First-principles data

GaAlN₂ (space group R3m, #160), R3m site ordering, fraction of unlike pairs = 50% / LDA (remark: doubtful: it includes the strain energy of another functional's geometry) / total energy minus that of the R3m configuration in which 38% of pairs are unlike -0.953 meV/atom
Ga₄P₂AsSb (space group Amm2, #38) / PET-OMat-S (machine-learned potential) / heat of formation -0.28 eV/atom
Zr₃GeO₈ (space group Cmmm, #65) / PBEsol / me* 0.69 m₀
tungsten disulphide, two-dimensional crystal / PBEsol / DOS within ~0.2 eV of EF 0.430 states/eV per atom
ScSbSeTe₂ (space group R3m, #160), -1% biaxial strain parallel to (0001) / PBE+D3(BJ) / average volume per atom 27.4 A^3/atom
Si3C2Ge (space group Pmm2) / PBE+D3(BJ) (remark: doubtful: it includes the strain energy of another functional's geometry) / heat of formation 0.18 eV/atom
Cu2CoSnSe4 (space group C2) / LDA (remark: doubtful: it includes the strain energy of another functional's geometry) / heat of formation -0.14 eV/atom
LiAg₇O₄ (space group R3̄m, #166) / mBJ / computed minimum direct band gap 0.887 eV
FeAg3 (space group Pm-3m) / PET-OMat-S (machine-learned potential) (remark: not the ground state) / heat of formation 0.34 eV/atom
Y₃In₃AlGaN₈ (space group Cm, #8), +2.4% [001] uniaxial strain / PET-OMAD-S (machine-learned potential) / strain-induced change in total energy 2.268 meV/atom / uniaxial normal stress (compression negative) 1.740 GPa
TiW (space group Cmmm, #65), +3% biaxial strain parallel to (010) / r2SCAN / DOS within ~0.2 eV of EF 1.412 states/eV per atom / Fermi velocity averaged over the Fermi surface 3.892 10⁵ m/s / strain-induced change in total energy 23.75 meV/atom / direction-averaged in-plane stress σip (positive for tension) 7.537 GPa
zincblende germanium carbide / PBE0@PBE / computed electronic band gap 3.01 eV
Zr₂SnPtSe₈, two-dimensional crystal, +1.6% uniaxial strain along the shortest lattice vector, other dimensions fixed / LDA / mean nearest-neighbor separation 2.562 Å / thickness d from the bottommost to the topmost atom 3.196 Å / shortest center-to-vertex distance in the Pt coordination polyhedron 2.504 Å / largest Pt–ligand distance in the first coordination shell 2.544 Å
GeSi₂ (space group P3̄m1, #164), -3.6% biaxial strain parallel to (0001) / GFN1-xTB (tight binding) / strain-induced change in total energy 34.27 meV/atom / direction-averaged in-plane stress σip (positive for tension) -6.954 GPa
WC-type niobium mononitride / PET-OMAD-S (machine-learned potential) / min. optical phonon freq. at Γ (imag. as negative) 506.3 cm-1
Mg₄SSeTe₂ (space group Pm, #6) / PBEsol (remark: doubtful) / directionally averaged hole effective mass (harmonic mean) 0.467 m₀
ZrTaSi₄ (space group F222, #22), +3% [001] uniaxial strain / PBEsol / largest Zr–ligand distance in the first coordination shell 3.316 Å / ⟨ε⊥⟩ -0.577 %
Mg₂SnGeN₄ (space group Pc, #7), -0.75% biaxial strain parallel to (100) / PET-MAD-S 1.6+D3(BJ) (machine-learned potential) / average volume per atom 12.6 A^3/atom
ScBiAlInO₆ (space group R3, #146) / PBE / directionally averaged hole effective mass (harmonic mean) 2.540 m₀
MgZn4S5 (space group R3m) / PBE / me* 0.18 m₀
Cd₄PTe₂Br (space group Pmm2, #25), +0.8% [100] uniaxial strain / PBE / computed electronic band gap 0.29 eV
germanium monotelluride, two-dimensional crystal / PBE / CBM depth below vacuum 3.38 eV
zinc-blende BP (space group F-43m), +1.2% biaxial strain in the (110) plane / MACE-MPA-0 (machine-learned potential) / strain-induced change in total energy 3.599 meV/atom / direction-averaged in-plane stress σip (positive for tension) 4.064 GPa
Ba₂ZrSnO₆ (space group Fm3̄m, #225) / LDA / heat of formation -3.16 eV/atom